{"compound": "TiMoN2", "space_group": "P63/mmc, No. 194", "method": "r2SCANh", "largest atomic moment [μB]": 0.27, "magnetisation [T]": 0.19}